DFT results

ωB97M-V//ωB97X-D3(BJ) predicts that gaseous TeEtCl (name: chloro(ethyl)tellurium) (remark: not checked against measurements) has a vertical IP of 8.27 eV, an adiabatic ionization energy of 8.21 eV, a vertical first electron affinity of 0.35 eV, an adiabatic electron affinity (AEA) of 1.50 eV and a negative-ion vertical detachment energy of 2.58 eV.
r²SCAN+rVV10 predicts that WCl5 adsorbed on bare W(110) (coverage 0.88 per nm², reacted: split into WCl3 (on W) and 2 × Cl (on W), 2 W-Cl bonds opened) (remark: this method missed its lab check; other products may be lower) has a ΔE_ads, reactive, from the gas phase (exothermic < 0) of -7.17 eV.